Simulation summary

compound; symmetry; theory; remark; net moment [μB/atom]
orthorhombic ZrP2S7; Fddd, No. 70; r2SCAN+rVV10; -; 0.0
Sr3WN4; Pbca; DFT-r2SCAN; -; 0.0
tetragonal Ba2Sc3Rh9; P4/mmm, No. 123; DFT-r2SCAN; the magnetic order is undecided; 0.0
tetragonal ThRhPt; I4/mmm, No. 139; DFT-r2SCAN; -; 0.0
orthorhombic Hf2Al5; Cmcm, No. 63; DFT-r2SCAN; -; 0.0
Nd8HgS9F8; I4/mmm; DFT-r2SCAN; 4f moments left out; 0.0
orthorhombic BC2N; Amm2, No. 38; r2SCAN+rVV10; -; 0.0
orthorhombic PbCuBr3; Cmcm, No. 63; r2SCAN+rVV10; -; 0.0
tetragonal Cs4LiSiO4; I-4, No. 82; DFT-PBE; -; 0.0
monoclinic BaIn2O4; P2_1/m, No. 11; DFT-r2SCAN; -; 0.0
orthorhombic NaOH; Pnma, No. 62; DFT-r2SCAN; -; 0.0
hexagonal LaPdSb; P6_3mc, No. 186; DFT-r2SCAN; -; 0.0
gamma-SnF2; -; optB86b-vdW; -; 0.0
tetragonal Nd2Ni3IrP4; P-4m2, No. 115; DFT-r2SCAN; "4f moments left out; the magnetic order is undecided"; 0.0
CaScGe2; Pmmn; DFT-PBEsol; -; 0.0
tetragonal LaCe; P4/nmm, No. 129; DFT-PBE; -; 0.0